Relaxed structures from a DFT study of these cases:
- an N dangling bond (backed by three Ga) with added Cl near the interface of Si3N4 on the polar faces of Al0.25Ga0.75N
- an N dangling bond (backed by three Ga) near the interface of Si3N4 on the polar faces of Al0.25Ga0.75N

They can include metastable forms and reference structures, such as a clean host or a free molecule. Learned potentials proposed many of the starting structures, and made any amorphous part.

A periodic cell (Al20ClGa55H20N146Si50, charge -2), relaxed in HSE06:
292
Lattice="11.4786 0 0 -0.4415 11.4701 0 -0.3003 -0.2072 23.7841" pbc="T T T"
N 10.207 1.205 0.443
N 0.07 6.618 0.54
N 9.17 4.403 0.685
N 6.999 1.973 0.809
N 3.835 2.699 0.831
N 0.757 3.521 0.834
N 6.09 5.018 0.777
N 10.581 9.667 0.826
N 4.334 11.067 0.764
N 2.132 8.894 0.86
N 7.492 10.395 0.947
N 1.649 0.406 0.953
N 3.112 5.788 0.985
N 5.217 8.033 0.965
Ga 8.752 2.498 1.235
Al 0.414 1.672 1.338
Al 9.264 10.95 1.291
Ga 6.571 0.253 1.414
Ga 3.378 0.879 1.429
Ga 5.692 3.184 1.399
Ga 10.95 4.878 1.394
Ga 1.802 7.038 1.385
Ga 10.163 7.838 1.375
Al 0.844 10.18 1.429
Ga 2.583 4.08 1.461
Ga 7.837 5.557 1.489
Al 4.774 6.254 1.478
N 8.384 7.325 1.495
Ga 7.021 8.587 1.518
Ga 3.905 9.329 1.514
N 8.808 2.487 3.249
N 9.238 10.921 3.218
N 0.367 1.744 3.263
N 10.975 4.835 3.314
N 0.886 10.085 3.336
N 6.538 0.201 3.363
N 3.505 0.942 3.379
N 5.654 3.297 3.361
N 2.581 4.037 3.412
N 7.811 5.434 3.437
N 4.839 6.309 3.398
N 1.77 7.099 3.385
N 10.236 7.863 3.368
N 3.892 9.322 3.438
N 6.904 8.652 3.473
Ga 8.357 7.327 3.734
Ga 1.701 0.442 3.91
Ga 10.106 1.217 3.927
Ga 7.008 2.004 3.914
Al 3.06 5.813 3.923
Ga 10.575 9.651 3.946
Ga 3.907 2.736 3.987
Ga 0.805 3.508 3.958
Ga 9.215 4.255 3.964
Al 6.089 5.023 3.999
Ga 0.008 6.591 4.017
Al 5.221 8.075 4.017
Al 2.144 8.846 4.003
Ga 7.457 10.42 3.963
Ga 4.36 11.133 4.03
N 8.342 7.346 5.829
N 1.701 0.449 5.891
N 10.104 1.211 5.887
N 6.992 1.943 5.896
N 3.897 2.732 5.932
N 0.782 3.524 5.919
N 9.269 4.273 5.917
N 6.096 5.02 5.882
N 3 5.824 5.855
N 5.185 8.112 5.902
N 2.165 8.84 5.907
N 10.544 9.653 5.898
N 7.431 10.451 5.923
N -0.014 6.533 5.966
N 4.375 11.118 5.986
Ga 7.885 5.566 6.444
Ga 6.999 8.613 6.45
Al 6.555 0.198 6.526
Ga 0.388 1.721 6.549
Ga 8.767 2.48 6.505
Ga 5.672 3.239 6.532
Ga 2.573 4.035 6.516
Al 10.992 4.782 6.525
Ga 4.774 6.306 6.512
Al 1.728 7.079 6.495
Ga 10.095 7.853 6.483
Al 3.898 9.352 6.518
Ga 0.834 10.135 6.549
Ga 9.213 10.904 6.542
Ga 3.457 0.949 6.561
N 6.534 0.201 8.433
N 8.756 2.479 8.449
N 10.995 4.77 8.42
N 7.827 5.538 8.403
N 1.729 7.083 8.384
N 10.101 7.896 8.448
N 6.944 8.61 8.42
N 3.918 9.319 8.41
N 3.42 0.985 8.525
N 0.415 1.683 8.524
N 5.629 3.263 8.49
N 2.611 3.991 8.48
N 4.822 6.3 8.473
N 0.844 10.177 8.521
N 9.209 10.9 8.495
Ga 9.193 4.295 9.002
Al 6.108 5.019 9.028
Ga -0.045 6.592 9.005
Ga 8.31 7.343 8.985
Al 5.223 8.077 9.007
Ga 10.086 1.217 9.106
Ga 6.98 1.982 9.085
Al 3.896 2.742 9.099
Ga 0.844 3.497 9.125
Ga 3.02 5.8 9.085
Ga 2.151 8.846 9.107
Ga 7.423 10.386 9.07
Ga 4.309 11.119 9.06
Al 1.713 0.437 9.165
Ga 10.554 9.672 9.178
N 9.188 4.29 10.927
N 6.118 4.985 10.925
N -0.028 6.628 10.93
N 8.329 7.363 10.897
N 5.196 8.073 10.897
N 10.063 1.277 11.048
N 3.897 2.749 10.998
N 2.955 5.828 11.03
N 7.422 10.395 11.04
N 4.258 11.033 11.001
N 1.677 0.434 11.084
N 7.033 1.966 11.054
N 0.817 3.479 11.118
N 2.164 8.798 11.073
N 10.546 9.737 11.202
Ga 10.959 4.849 11.502
Ga 4.777 6.258 11.542
Ga 6.969 8.575 11.543
Ga 6.459 0.154 11.587
Al 0.348 1.693 11.642
Al 8.782 2.562 11.567
Ga 5.664 3.216 11.619
Ga 7.856 5.597 11.551
Ga 10.081 7.88 11.587
Al 3.912 9.25 11.592
Ga 3.463 0.95 11.703
Al 1.656 7.061 11.665
Ga 2.598 4.045 11.777
Ga 9.122 11.009 11.758
Ga 0.925 10.103 11.879
H 0.241 1.496 13.219
H 3.667 1.099 13.28
N 6.096 0.038 13.42
N 8.943 2.925 13.369
N 10.784 5.175 13.419
N 4.991 6.096 13.44
N 6.942 8.245 13.419
N 8.053 5.724 13.458
N 1.365 7.15 13.527
N 9.95 7.777 13.471
N 4.018 8.684 13.539
N 2.948 4.268 13.648
N 5.571 3.136 13.725
N 9.02 -0.005 13.805
N 1.523 9.828 13.826
H 6.541 3.395 13.932
H -0.031 4.515 13.854
Si 9.147 4.545 13.911
H 4.227 9.611 13.94
Si 8.349 7.365 13.978
Si 5.448 7.612 14.029
Si -0.242 6.816 14.092
Si 4.543 4.647 14.208
H 0.459 2.64 14.309
Si 2.336 8.348 14.315
H 9.326 10.984 14.377
Si 5.622 1.358 14.464
Si 6.955 11.197 14.484
Si 8.856 1.719 14.568
N 0.556 3.398 14.992
Si 2.171 3.911 15.119
Si 0.849 10.593 15.139
N 7.272 1.391 15.151
N 1.528 0.795 15.394
N 10.632 10.691 15.51
N 9.205 4.314 15.579
N 3.368 2.746 15.698
N 5.625 7.682 15.735
N 8.383 7.759 15.669
N 4.664 0.485 15.767
N 10.112 1.85 15.761
N -0.413 6.747 15.817
N 6.568 10.174 15.764
N 4.7 4.84 15.937
Si 10.624 3.469 16.023
N 2.761 8.075 16.005
Si 3.02 1.186 16.143
Si -0.1 0.802 16.157
H 9.048 5.114 16.177
N 1.952 5.268 16.232
Si 7.009 8.573 16.26
Si 9.772 7.594 16.689
Si 4.32 7.969 16.741
Si 4.528 3.353 16.832
N 1.189 10.005 16.769
Si 5.262 10.866 16.777
H 6.416 2.07 16.911
Si 3.436 5.409 17.046
Si 0.487 5.777 16.98
Si -0.504 10.141 17.167
N 4.185 9.608 17.379
N -0.386 4.23 17.451
Si 2.433 9.191 17.473
N 5.689 2.372 17.564
H 6.833 6.055 17.674
N 10.121 8.884 17.655
N 2.583 1.371 17.787
N -0.172 0.309 17.86
N 9.429 6.4 17.895
N 4.036 6.726 17.938
N 6.858 0.132 18.011
N 3.494 4.018 18.047
N 7.037 8.8 17.963
H 2.003 0.64 18.173
N 0.641 6.811 18.385
Si 7.965 6.02 18.619
H 8.713 2.235 18.706
Si 7.415 10.372 18.689
Si 2.667 2.75 18.79
Si 10.083 3.972 18.897
Si 5.92 1.298 18.99
N 9.689 2.281 18.971
N 8.358 4.463 19.214
Si 10.58 6.662 19.158
N 2.026 8.909 19.246
Si 10.369 0.733 19.261
N 8.973 10.757 19.423
Si 6.508 8.157 19.524
Si 4.269 6.309 19.663
N 4.986 -0.036 19.791
N 1.297 3.058 19.817
Si 1.59 7.29 19.793
N 10.961 5.087 19.889
N 3.804 2.311 19.974
N 5.412 4.925 20.023
N 7.555 6.936 20.021
N 2.567 5.884 20.102
N 4.899 7.966 20.082
N 6.645 9.793 20.13
N 6.402 2.513 20.201
N 9.96 7.819 20.213
Si 7.096 4.101 20.294
N 2.13 0.323 20.354
Si 1.118 4.697 20.447
Si 9.855 9.494 20.418
Si 1.705 10.073 20.547
Si 3.766 0.744 20.635
Si 4.894 3.374 20.608
Si 4.817 9.775 20.63
Si 1.131 1.627 20.897
N 10.988 0.999 20.995
N -0.003 9.922 20.986
N 0.765 7.352 21.438
Si 8.674 7.404 21.36
H 0.277 8.248 21.475
N 3.198 9.899 21.543
H -0.167 10.79 21.49
Si 7.317 10.353 21.646
N 8.715 9.261 21.74
N 8.325 0.52 21.942
N 7.321 4.364 22.036
H 7.525 1.088 22.223
N 0.799 4.832 22.167
N 9.58 6.056 22.228
N 5.612 10.258 22.208
N 4.05 0.93 22.32
N 4.524 3.576 22.269
Si 9.818 1.355 22.353
N 1.666 2.3 22.395
N 10.115 3.101 22.387
H 5.055 5.984 22.392
Si -0.142 6.239 22.489
Si 8.942 4.462 22.704
Cl 6.947 7.424 22.679
Si 5.708 4.748 22.807
Si 4.1 10.848 22.8
Si 3.417 2.396 22.893
Si 0.379 3.371 22.892
H 1.9 8.67 23.625
H 10.259 9.445 23.586
H 4.924 7.846 23.73
H 6.958 10.078 23.751

A periodic cell (Al20ClGa55H20N146Si50, charge +2), relaxed in HSE06:
292
Lattice="11.4786 0 0 -0.4415 11.4701 0 -0.3003 -0.2072 23.7841" pbc="T T T"
H 7.152 10.348 0.024
N 10.187 1.215 0.465
N 0.027 6.64 0.504
N 9.165 4.44 0.665
N 6.072 5.048 0.742
N 6.986 1.991 0.767
N 3.826 2.718 0.825
N 0.745 3.531 0.828
N 10.539 9.71 0.799
N 4.289 11.074 0.774
N 1.621 0.427 0.941
N 3.081 5.814 0.939
N 8.211 7.482 0.881
N 2.086 8.913 0.851
N 5.187 8.069 0.976
N 7.439 10.433 0.989
Ga 8.73 2.507 1.259
Ga 10.18 7.885 1.3
Al 9.227 10.996 1.323
Ga 6.505 0.311 1.449
Ga 3.341 0.907 1.448
Al 0.399 1.691 1.364
Ga 5.672 3.195 1.396
Ga 10.951 4.876 1.394
Ga 1.781 7.059 1.385
Al 0.823 10.214 1.442
Ga 2.573 4.103 1.46
Ga 7.799 5.537 1.45
Al 4.729 6.276 1.475
Ga 3.836 9.356 1.544
Ga 6.865 8.736 1.685
N 8.774 2.532 3.246
N 10.064 7.85 3.237
N 9.198 10.951 3.225
N 0.342 1.767 3.268
N 5.65 3.336 3.344
N 10.948 4.858 3.297
N 7.807 5.574 3.346
N 0.835 10.089 3.333
N 6.506 0.223 3.377
N 3.476 0.966 3.383
N 2.561 4.066 3.398
N 4.802 6.341 3.382
N 1.711 7.125 3.367
N 6.915 8.642 3.531
N 3.868 9.34 3.451
Ga 1.669 0.461 3.938
Ga 10.086 1.258 3.949
Ga 6.98 2.033 3.95
Al 3.017 5.836 3.941
Ga 10.521 9.663 3.933
Ga 3.888 2.768 3.997
Ga 0.791 3.53 3.972
Ga 9.193 4.3 3.957
Al 6.064 5.069 3.985
Ga -0.056 6.617 3.989
Ga 8.313 7.356 3.997
Al 2.108 8.866 4.021
Ga 7.438 10.478 4.02
Al 5.17 8.085 4.062
Ga 4.322 11.162 4.063
N 1.68 0.47 5.896
N 10.083 1.236 5.89
N 6.974 1.969 5.904
N 3.883 2.76 5.929
N 0.76 3.554 5.916
N 9.236 4.311 5.892
N 6.095 5.052 5.859
N 2.982 5.851 5.853
N -0.051 6.571 5.929
N 8.323 7.369 5.914
N 5.17 8.135 5.921
N 2.144 8.861 5.909
N 10.515 9.657 5.873
N 7.408 10.472 5.945
N 4.355 11.141 5.998
Ga 8.75 2.507 6.522
Ga 5.655 3.269 6.546
Ga 2.555 4.058 6.533
Al 10.969 4.811 6.527
Ga 7.86 5.565 6.51
Ga 4.757 6.323 6.536
Al 1.705 7.101 6.502
Ga 10.1 7.883 6.546
Ga 6.96 8.653 6.522
Al 3.875 9.375 6.546
Al 6.531 0.227 6.557
Ga 3.438 0.976 6.58
Ga 0.372 1.748 6.567
Ga 0.813 10.156 6.56
Ga 9.202 10.928 6.56
N 6.527 0.223 8.449
N 10.982 4.796 8.416
N 7.82 5.559 8.436
N 1.716 7.099 8.384
N 3.912 9.335 8.426
N 3.414 1.007 8.531
N 0.408 1.706 8.528
N 8.75 2.507 8.455
N 5.624 3.289 8.494
N 2.603 4.011 8.484
N 4.818 6.318 8.483
N 10.097 7.917 8.477
N 6.939 8.631 8.456
N 0.835 10.197 8.524
N 9.205 10.921 8.5
Ga 9.192 4.315 9.035
Ga -0.048 6.607 9.031
Ga 8.306 7.364 9.026
Al 5.214 8.094 9.038
Ga 10.081 1.242 9.117
Ga 6.974 2.005 9.102
Al 3.89 2.763 9.111
Ga 0.835 3.521 9.136
Al 6.1 5.037 9.06
Ga 3.012 5.818 9.097
Ga 2.144 8.861 9.116
Ga 7.42 10.414 9.094
Ga 4.301 11.14 9.078
Al 1.709 0.46 9.176
Ga 10.552 9.699 9.2
N 6.126 5.001 10.949
N 8.34 7.382 10.931
N 5.21 8.086 10.923
N 3.901 2.766 11.006
N 9.192 4.314 10.955
N 2.963 5.842 11.039
N -0.021 6.643 10.951
N 4.261 11.05 11.014
N 1.686 0.456 11.099
N 10.066 1.298 11.056
N 7.036 1.981 11.066
N 0.818 3.499 11.128
N 2.175 8.807 11.078
N 7.43 10.412 11.051
N 10.555 9.757 11.212
Ga 10.966 4.866 11.523
Ga 6.464 0.167 11.593
Al 8.784 2.579 11.58
Ga 5.668 3.229 11.629
Ga 7.858 5.619 11.583
Ga 4.78 6.271 11.558
Ga 10.096 7.902 11.602
Ga 6.981 8.598 11.568
Al 3.924 9.265 11.603
Ga 3.477 0.97 11.711
Al 0.35 1.712 11.652
Al 1.668 7.072 11.672
Ga 2.604 4.059 11.779
Ga 9.13 11.029 11.754
Ga 0.941 10.118 11.86
H 0.23 1.515 13.232
H 3.747 1.132 13.298
N 6.1 0.01 13.426
N 8.942 2.944 13.388
N 10.8 5.195 13.451
N 8.079 5.765 13.498
N 5.015 6.098 13.456
N 1.397 7.149 13.546
N 9.993 7.811 13.495
N 6.982 8.278 13.458
N 4.061 8.681 13.558
N 5.582 3.133 13.731
N 2.965 4.268 13.655
N 9.024 0.005 13.807
N 1.585 9.826 13.808
H 6.555 3.382 13.942
H -0.011 4.533 13.867
Si 9.155 4.563 13.926
H 4.267 9.616 13.943
Si 8.398 7.404 13.996
Si 5.492 7.607 14.036
Si -0.21 6.835 14.098
Si 4.566 4.643 14.208
H 0.457 2.654 14.288
Si 2.388 8.34 14.306
Si 5.608 1.345 14.44
H 9.322 10.98 14.352
Si 6.961 11.191 14.484
Si 8.841 1.723 14.566
N 0.569 3.383 15.005
Si 2.19 3.893 15.113
Si 0.913 10.606 15.094
N 7.262 1.383 15.153
N 1.538 0.806 15.369
N 10.686 10.654 15.517
N 9.218 4.32 15.597
N 3.384 2.737 15.71
N 8.47 7.849 15.71
N 4.667 0.464 15.77
N 10.104 1.839 15.769
N 5.696 7.648 15.753
N 6.6 10.18 15.793
N 4.723 4.828 15.946
N -0.371 6.786 15.856
Si 10.629 3.458 16.011
N 2.814 8.045 16.009
Si -0.085 0.814 16.112
Si 3.036 1.174 16.133
H 9.076 5.125 16.188
N 1.969 5.246 16.243
Si 7.04 8.587 16.27
Si 9.821 7.581 16.72
Si 4.38 7.928 16.739
N 1.297 10.029 16.742
Si 4.552 3.337 16.833
Si 5.273 10.862 16.763
H 6.424 2.041 16.918
Si 3.46 5.386 17.043
Si 0.517 5.748 16.976
Si -0.352 10.203 17.125
Si 2.522 9.165 17.428
N 4.256 9.57 17.385
N 11.087 4.214 17.457
N 5.704 2.35 17.578
H 6.82 6.029 17.647
N 2.593 1.343 17.779
N 10.313 8.917 17.77
N -0.14 0.308 17.851
N 9.421 6.436 17.929
N 6.851 0.11 18.041
N 4.071 6.697 17.951
N 7.099 8.766 18
N 3.516 4.003 18.061
H 2.002 0.62 18.16
N 0.64 6.752 18.414
H 8.794 2.141 18.466
Si 7.947 5.957 18.588
Si 7.393 10.361 18.71
Si 2.692 2.718 18.775
Si 10.093 3.886 18.889
Si 5.908 1.275 19.001
N 9.667 2.209 18.982
N 8.378 4.423 19.192
Si 10.614 6.505 19.179
N 2.133 8.846 19.185
Si 10.385 0.688 19.261
Si 10.143 9.312 19.448
N 8.995 10.67 19.378
Si 6.52 8.123 19.534
Si 4.285 6.25 19.651
N 4.996 -0.106 19.828
N 1.335 3.02 19.829
Si 1.633 7.261 19.768
N 3.857 2.26 19.937
N 10.962 4.983 19.916
N 5.442 4.888 20.02
N 2.583 5.853 20.122
N 7.509 6.833 20.058
N 9.936 7.782 20.14
N 4.928 7.915 20.127
N 6.419 2.466 20.227
N 6.705 9.735 20.178
Si 7.117 4.037 20.275
N 2.15 0.305 20.362
N -0.021 9.881 20.448
Si 1.723 10.051 20.419
Si 1.157 4.651 20.453
Si 3.784 0.719 20.64
Si 4.911 3.344 20.595
Si 4.741 9.702 20.636
Si 1.144 1.592 20.902
H -0.371 10.712 20.94
N 10.997 0.933 21.001
Si 8.78 7.185 21.173
H 0.186 8.224 21.346
N 0.719 7.357 21.386
N 3.136 9.852 21.536
Si 7.151 10.244 21.736
N 7.344 4.336 22.021
N 8.373 0.291 22.061
N 4.501 3.608 22.247
N 0.801 4.818 22.169
N 9.58 5.991 22.172
N 8.135 8.598 22.178
N 4.063 0.923 22.323
H 5.349 6.081 22.35
N 5.515 10.131 22.258
Si 9.847 1.271 22.382
N 1.669 2.284 22.396
N 10.113 3.038 22.379
H 7.624 0.812 22.547
Si -0.12 6.23 22.474
Si 8.953 4.377 22.68
Si 5.732 4.721 22.769
Si 4.009 10.818 22.814
Si 3.414 2.395 22.892
Si 0.385 3.35 22.893
Cl 7.272 7.546 23.115
H 1.872 8.7 23.617
H 10.305 9.534 23.566
H 4.886 7.944 23.745
